First-principles data

HSE06 predicts that Os substituting for Zr (OsZr) in m-ZrO₂ (charge 0, spin 1, about C1 symmetry, nucleus: O with 1 Os at 1.92 Å and 2 Zr at 2.08 to 2.22 Å, 1.92 Å from the atom with the most spin) has a local p-channel spin population (PAW-sphere projection) of 0.097 electrons.
r2SCAN gives a Zn atom (bonded to 3 O; to 4 O without the defect; 2.48 Å from the defect) at an O vacancy with one H 3.0 Å away (charge -1; as H on metal; the missing O was bonded to 2 Ga and 2 Zn; the metals nearest to the vacant site are Ga at 1.1 Å, Ga at 1.7 Å, Zn at 2.5 Å, Ga at 3.2 Å and Zn at 3.4 Å) in amorphous Ga-Zn oxide (Ga:Zn = 2:1) (remark: not checked against measurements; a learned potential made the glass; metals trap two of the electrons; includes a lasting rearrangement of the glass; without the cell's charged background, about 0.2 eV higher per unit of positive charge; with the core hole its sign may differ) an initial-state contribution to the Zn 1s binding energy shift from the average over Zn atoms in the defect-free film of 0.73 eV and an initial-state ΔBE(Zn 1s) vs. the same atom without the defect of 0.98 eV.
DD-PBE0 on HSE06 geometries gives C on O's site next to Zr on Hf's site in monoclinic HfO2 (P21/c) (charge +1, spin 1/2, on the O site with 3 Hf at a mean 2.08 Å, about C1 symmetry, nucleus: C with 1 O at 1.45 Å, 1 Zr at 2.14 Å and 1 Hf at 2.21 Å, part of the defect and with the most spin) an isotropic ¹³C hyperfine coupling constant of 90.6 MHz, a dipolar part of the ¹³C hyperfine interaction, (A∥ − A_iso)/2 of 63.2 MHz and a Voronoi spin population of the atom of 0.710 electrons.
optB88-vdW//rev-vdW-DF2 predicts that an adlayer of NO on Al/Ru-terminated RuAl(110) (1.01 nm² cell) (remark: not checked against measurements) has an average binding energy per adsorbate at 13.8 per nm², with negative meaning bound of -1.95 eV.
LAK on r²SCAN geometries gives an In atom (bonded to 6 O; 3.05 Å from the defect) at interstitial H (charge -1; as a hydroxyl; nearest metals In at 2.7 Å, In at 2.8 Å, In at 2.8 Å, In at 3.0 Å and In at 3.0 Å) in amorphous mixed oxide of indium, gallium and zinc in the atomic proportions 10:1:1 (remark: such values missed their lab check, which had only other elements; a learned potential made the glass; metals trap two of the electrons, and in HSE06 such forms are almost never as stable as charge +1; includes a lasting rearrangement of the glass) a C_Q (e²qQ/h) of ¹¹⁵In of -298 MHz.
HISS gives Pt substituting for Ga (PtGa) in GaP (spin state with total moment 0 μB for defect charge -1 and 1 μB for defect charge -2) (remark: the spin is unsure; a lower electronic state was found; such values missed their lab check) an Eem^vert (e⁻ capture, initial q = -1) of 0.62 eV, a vertical optical transition energy for electron ionization at q = -2 of 1.21 eV, a vertical emission energy for radiative hole capture at charge state -2 of 1.33 eV and a Franck-Condon photoionization energy for hole release from charge -1 of 1.92 eV.
r2SCAN gives an In atom (bonded to 4 O; 3.80 Å from the defect) at interstitial H (charge -1; as a hydroxyl; nearest metals Ga at 2.3 Å, Zn at 2.5 Å, Zn at 3.0 Å, In at 3.2 Å and Zn at 3.4 Å) in amorphous mixed oxide of indium, gallium and zinc in the atomic proportions 1:3:2 (remark: such values missed their lab check, which had only other elements; a learned potential made the glass; metals trap two of the electrons, and in HSE06 such forms are almost never as stable as charge +1) a C_Q (e²qQ/h) of ¹¹⁵In of -106 MHz and an EFG asymmetry parameter η of 0.85.
PBEsol on HSE06 geometries gives the Mn–In complex (MnGa–InGa) in GaN (charge 0, spin 2, about Cs symmetry, nucleus: Mn with 4 N at 1.92 to 2.03 Å, part of the defect and with the most spin) a Voronoi spin population of the atom of 3.530 electrons.
PBEsol predicts that an isolated Ag adatom at the B-type step (triangular microfacet) on Zr(0001) has a first-neighbour Zr distance at the step foot of 2.91 angstrom and a Hirshfeld local magnetic moment magnitude at the bottom of the step of 0.00 μ_B.
r²SCAN+rVV10 gives the band of the C-H stretch of CH3 bonded to N (the higher in wavenumber of 2 such; 2 modes per cell) at the reacting site before the step NMe2* + H* → HNMe2 (earlier: HNMe2 dissociates at a bond to H) on bare Rh(111) (1.0 nm² cell) (remark: not checked against measurements) an IR intensity per cell with the field normal to the surface of 43 km/mol.
RPBE//r²SCAN+rVV10 predicts that the reaction Cu* + Ga(CH3)3(g) → [1 Ga in Cu's place, with 2 CH3 adsorbed]* + Cu(CH3)(g) at a top Cu atom (originally bonded to 1 O) on bare Cu2O(111) (1.24 nm² cell) (remark: not checked against measurements) has an energy of reaction for the conversion of 0.69 eV.
PBEsol predicts that the band of the wag of SiH2 bonded to C and Si (mixed with the Si-C stretch of CH3 bonded to Si; rock of CH3 bonded to Si; one mode per cell) at the reacting site after the step SiH3CH3(g) → SiH2CH3* + H* (at the two atoms of one dimer (bare Si and bare Si)) on clean 2×1-reconstructed Si₀.₅Ge₀.₅(001) surface (2.5 nm² per periodic cell) (remark: the product may have lower forms) has a harmonic normal-mode frequency of 637 1/cm.
HSE06 gives a regular As-As bond with an added F atom near the Al₂O₃/As-terminated GaAs(001) interface (1.0 Å beneath the top (001) surface of GaAs, As-terminated, in contact with Al₂O₃, interface 1) (remark: one site in one model; one charge is only metastable; the passivant doesn't stay bonded at the defect; the defect moves or rebonds away from this site; includes a wider rearrangement of the stack; this method missed its lab check) a thermodynamic charge-state transition energy (0/-1) from the valence band top of GaAs of -0.24 eV.
r2SCAN predicts that P interstitial migration in ZrN (Fm3̄m) (P on the N site with that atom kicked out in the ground state, at the highest saddle point for 3D diffusion, where P has 2 N and 2 Zr neighbors) has a QTAIM atomic charge q(P) of -0.07 e and a phosphorus atomic volume V from Bader partitioning of 12.1 Å3.
ωB97M-V//ωB97X-D3(BJ) predicts that the formation of Co(SiH₂Cl)Cl₃ from CoCl₂ and SiH₂Cl₂ by gas-phase oxidative addition (remark: this method missed its lab check on activation energies) has an activation enthalpy at 298 K (from separated reactants, sextet path) of 402.0 kJ/mol.
PBEsol ΔSCF on r²SCAN+rVV10 geometries predicts that a Cl atom (in Cl3Hf; bonded to Hf, and to Y of the surface; one of 2 alike) of reacted HfCl4 (split into Cl3Hf (on O and Y) and Cl (on Y)) on pristine bixbyite-type Y₂O₃(111) (surface concentration Γ = 0.52 nm⁻²) (remark: its lab check passed, but had no case like this; other products may be lower) has a Cl 2p3/2 BE (vs. E_vac of the adsorbate-free surface, one-point calibration to experiment) of 202.89 eV.
ωB97M-V//r²SCAN+rVV10 gives the ligand transfer F* + SOCl2 → Cl* + SOFCl, which hands Cl to a top In atom (originally bonded to 6 F) on InF3(01-12) (1.17 nm² cell) (remark: r2SCAN+rVV10 missed its lab check on barriers; the barrier may be largely the molecule's release from another site) an intrinsic activation energy (relative to the adsorbed reactant) of 0.74 eV, a TS energy relative to separated reactants of 0.09 eV, a reverse activation energy from the adsorbed products of 0.75 eV and an overall energy barrier, desorption included (largest energy rise from any state to any later state) of 0.74 eV.
DD-r²SCAN gives K substituting for Ga (KGa) in monoclinic Ga₂O₃ (at the Ga site with 6 O neighbors (average distance 2.00 Å), spin moment 1 μB in the +1 charge state and 0 μB in the 0 charge state) (remark: the same atoms are lower as another defect) a transition level ε(1+/0) measured from the VBM of 1.86 eV and a transition level ε(1+/0) measured down from the CBM of 3.68 eV.
PBEsol on r²SCAN+rVV10 geometries gives MgO (rock salt) with 2 of Mg substituted by Hf plus 2 Mg-site vacancies in 16 formula units (stress-free C2/m structure, most stable ordering found, pseudocubic frame with a ≤ b ≤ c) (remark: not checked against measurements) an average Born effective charge of Mg along the a axis of 2.01 e, a mean Born charge of magnesium in the b direction of 2.02 e, an average Born effective charge of Mg along the c axis of 2.02 e, an average Born effective charge of Hf along the a axis of 4.72 e, a mean Born charge of hafnium in the b direction of 4.45 e and an average Born effective charge of Hf along the c axis of 4.45 e.
HISS gives a Si vacancy near the interface of ZrO₂/SiO₂ on Si (001) (site coordinated to 4 Si in the Si layer, 7.2 Å below its upper (001) interface with SiO₂ (interface 1)) (remark: one site in one model; a nearby site is lower; a lower state of another sort isn't counted; the defect moves or rebonds away from this site; not converged with the cell's size; the same calculation in HSE06 missed its lab check) an effective correlation energy U_eff at charge state -1 of 0.65 eV.
HSE06 predicts that the Y–N complex (YZr–NO) in HfZrO₄ (Pc) (ordered phase of the alloy, minimum-energy defect configuration at each q) (remark: not checked against measurements) has a formation energy change ΔE_form of the defect in charge state 0 for a -1.5% hydrostatic change in cell volume of 204 meV, a formation energy change ΔE_form of the defect in charge state 0 for a +1.5% hydrostatic change in cell volume of -198 meV, a strain-induced shift in formation energy under -2% in-plane biaxial strain on (001), charge state q = 0 of 277 meV, a strain-induced shift in formation energy under +2% in-plane biaxial strain on (001), charge state q = 0 of -269 meV, a change in defect formation energy at -1% strain under uniaxial stress along [100], charge state 0 of -39 meV and a change in defect formation energy at +1% strain under uniaxial stress along [100], charge state 0 of 34 meV.
RPBE ΔSCF on r²SCAN+rVV10 geometries predicts that a B atom (in BCl2; bonded to 2 Cl, and to 2 Al of the surface) of the adsorbed product of the step BCl3 → BCl2* + Cl* on uncovered (111) face of aluminum (surface concentration Γ = 0.91 nm⁻²) (remark: not checked against measurements; the product may have lower forms) has a B 1s BE shift from B with 3 bonded Cl neighbors in BCl₃ vapor (WF of the adsorbate-free surface added) of -6.13 eV.
ωB97X-D3(BJ) gives the pre-reactive complex in the gas-phase reaction of NbI₅ with (CH₃)₂NNH₂ forming Nb(CH₃N(CH₃)NH)I4 and HI (singlet state) a niobium–iodine distance for the bond that the reaction cleaves of 2.69 angstrom, a niobium-iodine bond order from Mayer analysis for the bond that the reaction breaks of 1.17, a hydrogen–nitrogen distance for the bond that the reaction cleaves of 1.02 angstrom, a hydrogen-nitrogen bond order from Mayer analysis for the bond that the reaction breaks of 0.91, a r(Nb–N) for the bond made in the reaction of 2.22 angstrom and a Mayer bond order of the Nb–N bond formed in the reaction of 0.91.
ωB97M-V//r²SCAN+rVV10 predicts that the ligand transfer F* + AlCl(CH3)2 → Cl* + AlF(CH3)2, which hands Cl to a top Y atom (originally bonded to 8 F) on YF₃ surface with (010) orientation (1.66 nm² slab cell) (remark: r2SCAN+rVV10 missed its lab check on barriers; a higher saddle may lie on the way; a lower path may exist) has an intrinsic activation energy (relative to the adsorbed reactant) of 0.28 eV, a TS energy relative to separated reactants of -1.28 eV, a reverse activation energy from the adsorbed products of 0.78 eV and an overall energy barrier, desorption included (largest energy rise from any state to any later state) of 1.93 eV.